{"compound": "AlF3* on Al-terminated NiAl(100)", "method": "detailed balance with unit sticking on rev-vdW-DF2", "remark": "this method missed its lab check on binding energies", "log10 of the thermal desorption rate constant k_des in s⁻¹ at 200 °C": -11.7, "log10 of the thermal desorption rate constant k_des in s⁻¹ at 300 °C": -6.8, "log10 of the thermal desorption rate constant k_des in s⁻¹ at 400 °C": -3.3}
{"compound": "N2* on Al-terminated Ni2Al3(10-11)", "method": "detailed balance with unit sticking on rev-vdW-DF2", "remark": "this method missed its lab check on binding energies", "log10 of the thermal desorption rate constant k_des in s⁻¹ at 200 °C": 3.9, "log10 of the thermal desorption rate constant k_des in s⁻¹ at 300 °C": 6.1, "log10 of the thermal desorption rate constant k_des in s⁻¹ at 400 °C": 7.7}